Simulation summary

Task: estimate the PET-OMat-S (machine-learned potential) result for a neutral Zn-on-Mg antisite defect (site 2 of 2) in Mg₂Cd₂Zn₃O₇ (R3m) (42-atom supercell, elemental reference states).
Answer: defect formation energy 2.30 eV

Task: estimate the DFT (r2SCAN) result for Li₂MgCdBi₂ (P4̄m2).
Answer: lattice constant a 4.829 Å and lattice constant c 6.790 Å

Task: estimate the hybrid DFT (HSE06) result for Cd replacing Ag in Ba₂AgZn₃ (Fmmm) (1 of 4 replaced) (remark: doubtful: it includes the strain energy of another functional's geometry).
Answer: substitution energy -0.05 eV

Task: estimate the DFT-PBEsol result for Li2CuAgO4 (Pmm2).
Answer: volume 11.3 Å³ per atom

Q: What does mTASK give for a neutral Al-on-Fe antisite in TiFe2Al (Fm-3m) (32-atom cell) (remark: doubtful)?
A: The density of states within about 0.4 eV of the Fermi level is 0.729 states/eV per atom, the spin polarisation near the Fermi level is -42.23 %, the net spin moment of the cell is 25.29 μB and the largest spin moment on one atom is 2.389 μB.

Task: estimate the hybrid DFT (HSE06) result for an In₃Al₂As₄Sb(010) slab (Imm2) (t_film = 6.4 Å).
Answer: surface energy 0.64 J/m²

Task: estimate the optB88-vdW result for a La₂InGa(110) slab (P4/mmm) (t_film = 10.7 Å).
Answer: work function 3.13 eV

Task: estimate the DFT-PBEsol result for ScInSe₂ (R3̄m).
Answer: bulk modulus 48 GPa

Q: What does HLE17 give for Cd replacing Tl in Tl₂ZrF₆ (P3̄m1) (1 of 6 replaced)?
A: The calculated widest gap near the Fermi level is 3.010 eV and the calculated gap between filled and empty levels is 1.603 eV.

Q: What does hybrid DFT (HSE06) give for a neutral I-on-Cl antisite defect in Rb₄AuI₂Cl (P2/m) (32-atom simulation cell)?
A: The mean outward shift of the defect site's first shell of neighbours is 0.185 Å and the largest shift of a host atom is 0.196 Å.

Q: What does HISS give for a neutral missing Cu atom in Ba₂CuN₂ (I4/mmm) (25-atom simulation cell)?
A: The density of states within about 0.4 eV of the Fermi level is 0.466 states/eV per atom.

Q: What does DFT-PBEsol give for Na₃GaH₆ (Fm3̄m)?
A: The energy of formation is -0.04 eV per atom.

Q: What does N12 give for a RaCa₂Sb₂(112̄0) slab (P3̄m1) (t_film = 10.3 Å)?
A: The electron affinity is 2.30 eV.

Task: estimate the GAM result for Rh replacing Ni in spinel nickel germanate (1 of 8 replaced) (remark: doubtful: it includes the strain energy of another functional's geometry).
Answer: substitution energy 1.51 eV

Task: estimate the SCAN+rVV10 result for a NbMoSi(001) slab (Pnma) (t_film = 16.1 Å).
Answer: density of states within about 0.2 eV of the Fermi level 0.737 states/eV per atom

Q: What does hybrid DFT (HSE06) give for HgBi2 (P-3m1) (remark: doubtful)?
A: The mean Fermi velocity is 7.309 10⁵ m/s.

Q: What does HISS give for Pd3Ag7 (P-1)?
A: The density of states within about 0.4 eV of the Fermi level is 0.208 states/eV per atom.

Q: What does DFT (r2SCAN) give for Ti replacing Ta in Li₂TaBiO₆ (R3) (1 of 4 replaced)?
A: The lattice constant a is 5.197 Å, the lattice constant c is 14.02 Å, the mean distance from the doped site to its 6 nearest neighbours is 1.978 Å and the change in volume per atom is -0.505 %.

Q: What does PBEsol+U give for Os replacing Fe in K₃NaFe₂O₈ (P3̄m1) (1 of 4 replaced)?
A: The net spin moment of the cell is 8 μB and the largest spin moment on one atom is 1.824 μB.

Q: What does DFT-PBEsol give for Cl replacing O (site 3 of 3) in lutetium pyrogermanate (C2/m) (1 of 21 replaced)?
A: The calculated widest gap near the Fermi level is 1.966 eV and the calculated gap between filled and empty levels is 0.436 eV.

Task: estimate the DFT (r2SCAN) result for S replacing N (site 3 of 6) in ZrTiN₂ (P4mm) (1 of 24 replaced).
Answer: lattice constant a 3.168 Å, lattice constant c 13.39 Å, mean distance from the doped site to its 6 nearest neighbours 2.410 Å and change in volume per atom 2.465 %

Task: estimate the DFT-PBEsol result for a neutral missing Ga atom (site 5 of 5) in Ga₅Al₂As₆Sb (R3m) (42-atom simulation cell) (remark: doubtful: it relaxed to a cell whose proportions differ from the given one's by over 8%).
Answer: net spin moment of the cell 0.247 μB and largest spin moment on one atom 0.035 μB

Task: estimate the SOGGA result for a RhCo(101̄0) slab (P3̄m1) (t_film = 6.8 Å).
Answer: calculated band gap 0.00 eV

Task: estimate the vdW-DF result for a neutral W-on-Ta antisite (site 4 of 5) in Ta14WMo (P4/mmm) (32-atom cell).
Answer: density of states within about 0.4 eV of the Fermi level 1.182 states/eV per atom

Task: estimate the DFT-PBEsol result for LaRhNiSi2 (I-4m2).
Answer: volume 16.6 Å³ per atom

Q: What does SOGGA give for LuScGe₂ (Pm)?
A: The density of states within about 0.4 eV of the Fermi level is 0.472 states/eV per atom and the energy of mixing from ScGe and LuGe in the Cmcm structure is 8.636 meV/atom.

Task: estimate the SevenNet-l3i5 (machine-learned potential) result for Fe replacing Pt in 1T-platinum(IV) sulfide (1 of 9 replaced) (remark: doubtful: it includes the strain energy of another functional's geometry).
Answer: substitution energy 0.37 eV

Task: estimate the AM05 result for Co replacing Nb in tetragonal perovskite potassium niobium oxide (with 25% cobalt).
Answer: net spin moment of the cell 2 μB and largest spin moment on one atom 1.054 μB

Task: estimate the DFT-PBEsol result for Ca₃Zn (Pnma).
Answer: density of states within about 0.4 eV of the Fermi level 1.087 states/eV per atom

Q: What does hybrid DFT (HSE06) give for C replacing O (4-fold site) in perovskite YGaO₃ (1 of 24 replaced)?
A: The substitution energy is 8.64 eV.

Task: estimate the PET-OMat-S (machine-learned potential) result for B4Si4Ge4AsP3 (P-4).
Answer: elastic constant C44 94.89 GPa, highest zone-centre vibration of the computed cell 731.9 cm⁻¹, energy of mixing from BSiGeAs and BSiGeP in the P-4 structure 7.880 meV/atom, Poisson's ratio (Hill average) 0.197, Vickers hardness (empirical estimate) 11.96 GPa and longitudinal speed of sound in a polycrystal 7.377 km/s

Q: What does r2SCAN+D3(BJ) give for a Cd₅Se₄Te(100) slab (I4̄) (t_film = 19.5 Å)?
A: The electron affinity is 4.80 eV.